First-principles data

| compound | symmetry | system | functional | remark | result |
|---|---|---|---|---|---|
| reaction Mo((CH3)3CN)2(N(CH3)2)2(g) → Mo(s) + 4/3 (CH3)3CNH2(g) + 2/3 CH3C(CH2)CH3(g) + 2 CH3NCH2(g) + 1/3 N2(g) | - | - | ωB97M(2) with measured sublimation enthalpies | the same calculation in ωB97M-V missed its lab check | reaction enthalpy ΔH at T = 298 K 1.04 eV |
| AbA BcB-stacked Janus bilayer WSSe (Se-W-S/S-W-Se) | - | P_⊥ = 4 GPa, sites bottom → top, anions uppercase | rev-vdW-DF2 | not checked against measurements | potential step (top vacuum minus bottom vacuum) -127.4 mV; wavenumber of the rigid-layer shear mode 25.3 1/cm; interlayer breathing mode frequency in the rigid-layer approximation 44.6 1/cm; VB splitting at K (top two bands) 140 meV; change in average atomic-site electrostatic potential from the bottom layer to the top layer -126.4 mV |
| sapphire (aluminum(III) oxide) | - | Te on the O site, total magnetization (μB): 1 for q = +1, 0 for q = 0 | r²SCAN | such energies were too low in their lab check | E_em^vert (e⁻ capture, initial q = +1) 2.81 eV; vertical photoionization energy for electron emission from charge state 0 5.39 eV; vertical PL energy, valence band hole captured by the defect at q = 0 1.76 eV; Franck-Condon photoionization energy for hole release from charge +1 4.34 eV |
| reaction Ir(hfac)(CO)2* → Ir(CO)2* + hfac* on Ir(211) precovered with 7.7 O per nm² | - | 1.82 nm² cell, hfac: hexafluoroacetylacetonate | RPBE//rev-vdW-DF2 | the reactant is unbound in this method, so this means little | reaction barrier measured from the adsorbed reactant 1.16 eV |
| gaseous MoO2H(iPr-amd) | - | name: (N,N'-diisopropylacetamidinato)hydridodioxomolybdenum | ωB97M-V//ωB97X-D3(BJ) | - | Mo-centred 4d character of the orbital holding the additional electron in the structurally relaxed anion 68 %; O-centred 2p character of the orbital holding the additional electron in the structurally relaxed anion 18 %; C-centred 2p character of the orbital holding the additional electron in the structurally relaxed anion 5 %; excess-electron MO fraction outside the free atoms' occupied AO shells (optimized anion) 5 %; r_rms (added-electron orbital, anion at its optimized geometry) 1.6 Å |
| amorphous GaZnO_x (Ga/Zn = 1/1) | - | O atom (bonded to 1 Ga and 2 Zn; 3.93 Å from the defect) at an O vacancy (charge +2; the missing O was bonded to 2 Ga and 1 Zn; nearest metals Ga at 2.0 Å, Ga at 2.1 Å, Zn at 2.1 Å, Ga at 2.2 Å and Ga at 3.2 Å) | LAK on r²SCAN geometries | such values missed their lab check; a learned potential made the glass; includes a lasting rearrangement of the glass | oxygen-17 quadrupolar coupling C_Q 5.17 MHz |
| polar orthorhombic (Pca21) Hf0.75Zr0.25O2 with Sc on 12.5% of the cation sites and compensating vacancies on 3.12% of the O sites | - | stress-free, one quasi-random Hf21Zr7Sc4O62 cell, single domain, axis 1 the long one and 3 along the polarization as counted from fluorite | HSE | not checked against measurements; functionals disagree widely | piezoelectric constant e33 -0.55 C/m2 |
| H-terminated Si(111) (one H per surface Si) after addition of 5.2 HF per nm² | - | recoil ejection of H from the surface, single trajectory, H bonded to 1 surface Si atom and 1.44 Å lower than the highest atom, given 4.168 eV of kinetic energy along the outward normal, 1.15 nm² supercell, T = 0 K | r²SCAN molecular dynamics | - | H restoring force (t = 68.38 fs) 0.01 eV/Å |
| amorphous HfO2 with 6.7 OH per nm² | - | surface Hf atom (bonded to 6 O; 1.7 Å below the adsorbate-free surface's top heavy atom) beside the adsorbed product of the step O-H* + O-Hf(NEtMe)3* → (O)2Hf(NEtMe)2* + HNEtMe (earlier: Hf(NEtMe)4 binds at O-H and loses NEtMe as HNEtMe), coverage 0.84 per nm² | HSE06 ΔSCF on r²SCAN+rVV10 geometries | its lab check passed, but had no case like this; one small patch, and a learned potential made the glass; its calibration, in a metal, may not carry over; the product may have lower forms; less sure for a transition metal in a compound | Hf 4f7/2 BE (vs. E_vac of the adsorbate-free surface, one-point calibration to experiment) 20.47 eV |
| (101) surface of α-cristobalite SiO2 with a single-silanol density of 4.9 nm⁻² | - | surface O atom (bonded to H and Si, and to Ru of the adsorbate; level with the adsorbate-free surface's top heavy atom) beside the adsorbed product of the step O-Ru(EtCp)* + O3 → O-Ru(EtCpO3)* (earlier: Ru(EtCp)(dmpd) binds at O-H and loses dmpd as Hdmpd; dmpd = 2,4-dimethylpentadienyl), coverage 0.61 × 10¹⁴ cm⁻² | r²SCAN on r²SCAN+rVV10 geometries | the product may have lower forms | Bader effective charge of oxygen in the ground state -1.43 e; final-state Bader charge of O, including the core-hole charge -0.93 e |
| pristine Ru(0001) | - | C atom (bonded to 3 H and C) of intact adsorbed BuPO3H2, coverage 0.63 × 10¹⁴ cm⁻² | r²SCAN+rVV10 | - | C-H bond length (min) 1.09 Å; d_max(C–H) 1.10 Å; bond length d(C-C) 1.52 Å; z − z(top heavy atom of the adsorbate-free surface) 3.4 Å |
| reaction Co(iPr-dad)* → Co* + iPr-dad* on Co/Si-terminated CoSi2(110) | - | iPr-dad: 1,4-diisopropyl-1,4-diazabutadiene | RPBE//rev-vdW-DF2 | this method puts whole depositions too far uphill | reaction energy at infinite separation of the adsorbed species -0.17 eV |
| amorphous In2O3 (a-In2O3) | - | In atom (bonded to 6 O; 2.84 Å from the defect) at interstitial H (charge -1; as H on metal; nearest metals In at 1.9 Å, In at 2.0 Å, In at 2.8 Å, In at 3.3 Å and In at 3.6 Å) | HSE06 on r²SCAN geometries | such values missed their lab check, which had only other elements; a learned potential made the glass; usually not the lowest form at this charge | ¹¹⁵In quadrupolar coupling constant C_Q -274 MHz |
| wurtzite AlN | P63mc | Be on Al's site next to Si on Al's site, in its lowest form at each charge | DD-r²SCAN | not checked against measurements | minimum principal component of the elastic dipole tensor for q = 0 (positive = expansive) -11.3 eV; intermediate eigenvalue of the elastic dipole tensor in charge state 0 (positive for lattice expansion) -10.3 eV; elastic dipole tensor, max. principal value (q = 0, > 0 for expansion) -9.3 eV |
| amorphous InZnO_x (In/Zn = 2/1) | - | O atom (bonded to 2 In and 2 Zn; 2.96 Å from the defect) at interstitial H (charge -1; as a hydroxyl; nearest metals Zn at 2.4 Å, Zn at 2.6 Å, In at 2.7 Å, In at 2.8 Å and In at 2.8 Å) | LAK on r²SCAN geometries | such values missed their lab check; a learned potential made the glass; it may ionize in a larger cell; metals trap two of the electrons, and in HSE06 such forms are almost never as stable as charge +1; the sign means little, as η is near 1 | oxygen-17 quadrupolar coupling C_Q -1.96 MHz |
| surface reaction CH3CH2I_ads → CH3CHI_ads + H_ads on single-crystal Ni(111) | - | - | harmonic transition-state theory on rev-vdW-DF2 | this method missed its lab check on barriers; the path may rise further; only an estimate, as no saddle converged; a reactant or product has no intact minimum; further bonds break past the saddle | log₁₀ of the forward rate constant k_f (s⁻¹) at 200 °C 8.9; log₁₀ of the forward rate constant k_f (s⁻¹) at 300 °C 9.4; log₁₀ of the forward rate constant k_f (s⁻¹) at 400 °C 9.7; log10 of the reactive sticking coefficient at 300 °C 0.0 |
| amorphous In-Ga oxide (In:Ga = 1:2) | - | O atom (neighbours Ga at 1.83 Å (which has 4 O), Ga at 1.89 Å (4 O), In at 2.16 Å (4 O)), defect-free, quenched sample 4, 1 eV broadening, energy scale calibrated to ZnO's measured peak | r²SCAN with half a core hole | such values missed their lab check; a learned potential made the glass | rising-edge energy at 0.25 Mb in the O K-edge absorption spectrum 532.49 eV; centroid energy of the O K-edge absorption spectrum between 528 and 548 eV 538.70 eV; O K-edge XANES peak energy (peak 1 of 3) 536.4 eV; energy of the 2nd of 3 peaks in the O K-edge XANES 543.0 eV; energy of the 3rd of 3 peaks in the O K-edge XAS spectrum 546.5 eV |
| gaseous AlMe2(NEt2) | - | name: (diethylamido)dimethylaluminium | binary-encounter-Bethe (BEB) theory on G0W0 levels//ωB97X-D3(BJ) | this method missed its lab check | peak value of the total electron ionisation cross-section Q_ion 24.3 Å² |
| zircon-type ZrSiO4 | - | Be on the Zr site | HSE | the host's gap may be too narrow | charge-state transition level (2+/0) referenced to the VBM 1.14 eV; charge-state transition level (2+/0) under the CBM 5.32 eV; charge-state transition level (0/2-) referenced to the VBM 1.52 eV; charge-state transition level (0/2-) under the CBM 4.94 eV |
| N vacancy with added H near the interface of Si3N4 on the polar faces of GaN | - | Si3N4/GaN interface 1, gallium-polar (0001) orientation of the GaN, 1.4 Å into the GaN | HISS | one site in one model; a metastable level in HSE06; the glass itself may hold the carrier; the passivant doesn't stay bonded at the defect; its depth differs with its charge; the same calculation in HSE06 missed its lab check | E_t − E_v (+4/+3), GaN 0.64 eV; E_t − E_v (+3/+2), GaN 0.42 eV |
| Be-substituted BAs (F-43m, 1.56% Be occupancy on the B site, 5.7×10²⁰ cm⁻³) | - | periodic charge-neutral doping, pristine r2SCAN lattice constants, SOC not included | HSE06 on r²SCAN geometries | this method missed its lab check | hole Drude effective mass 0.339 m₀; ħω_p 1.52 eV |
| Ru segregated to a substitutional site at the Σ5 (210)[001] STGB in fcc Cu | - | one Ru atom per 0.14 nm² of GB area, tension normal to the GB at 0 K, lateral lattice parameters fixed, 30-site bicrystal, minimum width 3.6 Å, GB spacing 12 Å | GGA-PBEsol | not checked against measurements; usually a few % past an instability | theoretical tensile strength from the maximum of the normal stress–strain curve 23.3 GPa |
| amorphous Ga2O3 (a-Ga2O3) | - | Ga atom (neighbours O at 1.84, 1.88, 1.96, 1.96 and 2.02 Å; nearest metal Ga at 2.97 Å; 2.41 Å from the defect) at interstitial H (charge +1; as a hydroxyl; nearest metals Ga at 2.4 Å, Ga at 2.4 Å, Ga at 2.5 Å, Ga at 2.5 Å and Ga at 2.6 Å) | r²SCAN | such values missed their lab check; a learned potential made the glass | nuclear quadrupole coupling constant C_Q of ⁷¹Ga 16.4 MHz; EFG asymmetry parameter η 0.63 |
| bare RuO2(110) | - | ordered monolayer of the phosphonic acid C12H27O3P (R-PO(OH)2 → RPO3H* + H*, R = dodecyl, H* on a surface anion) | r²SCAN+rVV10 on rev-vdW-DF2 geometries | not checked against measurements; r2SCAN+rVV10's magnetism here may be an artefact; a small difference, which magnifies errors; at one density or more, a proton has passed between the heads, so the equation gives their average form; at one density or more, without spin, though the layer may be magnetic | ΔE_rxn per additional molecule for a coverage change from 2.55 to 3.40 nm⁻² (exothermic if negative) -2.7 eV |
| amorphous GaZnO_x (Ga/Zn = 2/1) | - | Ga atom (bonded to 4 O and 1 H; to 5 O without the defect; 1.77 Å from the defect) at an O vacancy holding two H (charge 0; as two H on metals; the missing O was bonded to 2 Ga and 2 Zn; nearest metals Zn at 1.7 Å, Ga at 2.0 Å, Ga at 2.2 Å, Zn at 2.4 Å and Zn at 3.5 Å) | LAK on r²SCAN geometries | such values missed their lab check; a learned potential made the glass | nuclear quadrupole coupling constant C_Q of ⁷¹Ga 22.4 MHz |
| a single Mg adatom at an A step (with a square microfacet) of Ag(111) | - | - | transition-state theory on r²SCAN+rVV10 | this method missed its lab check on barriers | jump rate per path parallel to the step at its foot, 25 °C 6.1e+08 s⁻¹; jump rate per path parallel to the step at its foot, 100 °C 3.6e+09 s⁻¹; jump rate per path parallel to the step at its foot, 250 °C 2.8e+10 s⁻¹; jump rate per path parallel to the step at its foot, 400 °C 8.5e+10 s⁻¹ |
| reaction Al(CH3)3* → Al(CH3)2* + CH3* on Al-terminated RuAl(100) precovered with 1.9 dmbd per nm² | - | 1.61 nm² cell, dmbd: 2,3-dimethylbutadiene | optB88-vdW//rev-vdW-DF2 | the same calculation in rev-vdW-DF2 missed its lab check on clean surfaces' barriers | reaction barrier measured from the adsorbed reactant 1.11 eV; energy of the activated complex relative to the reactant in the gas phase -0.08 eV |
| α-PdCl2(110) | - | reaction Pd* + 2 Cl* + en(g) → Pd vacancy + PdCl2(en)(g) (en = ethylenediamine) at a top Pd atom (originally bonded to 4 Cl), 1.55 nm² cell | rev-vdW-DF2//r²SCAN+rVV10 | not checked against measurements | ΔE_rxn per atom removed (overall reaction) 1.63 eV |
| WOF3 on Si-terminated tetragonal WSi2(112) with 12.1 preadsorbed O atoms per nm² | - | surface cell area 1.24 nm² | RPBE//rev-vdW-DF2 | the same calculation in rev-vdW-DF2 missed its lab check on clean surfaces; the surface itself rearranges; the layer rearranges into a higher form than its reference, and a lower one may exist; an adsorbed state may be short-lived; may include a further rebuilding of the surface | change in adsorption energy relative to the clean surface (positive = weaker binding) 1.95 eV |
| diffusion of gold in bulk rhodium | - | - | RPBE | the same calculation in r2SCAN missed its lab check | substitutional Au energy relative to the most stable Au site there 0.00 eV; ΔE(Au_Rh–V_Rh) vs. the lowest-energy Au configuration there 1.46 eV |
| gaseous GeO2 | - | name: germanium dioxide | G0W0@ωB97X-D3(BJ)//ωB97X-D3(BJ) | not checked against measurements | electron binding energy of occupied level 5, numbered downward from the highest with degenerate levels taken together 29.4 eV; electron binding energy of occupied level 6, numbered downward from the highest with degenerate levels taken together 29.9 eV |
| the reaction SiH3CH3* → SiH2CH3* + H* on Si-terminated NiSi2(111) precovered with 15.6 Si per nm² | - | 1.15 nm² cell | optB88-vdW//rev-vdW-DF2 | the same calculation in rev-vdW-DF2 missed its lab check on clean surfaces' barriers | reaction barrier measured from the adsorbed reactant 0.86 eV; energy of the activated complex relative to the reactant in the gas phase 0.56 eV; ΔE_TS relative to the clean surface (gas-phase reference for both) 0.09 eV |